First-principles data

When the neutral In vacancy (VIn) in cubic InLi [Pm-3m] (32-atom host supercell, In-rich regime) is calculated with DFT (PBEsol) (remark: doubtful: it includes the strain energy of another functional's geometry), the defect formation energy is 0.99 eV.